We ran r2SCAN on Sc₈GeP₃Te₄ (R3̄m) and found that its volume is 22.3 Å³ per atom.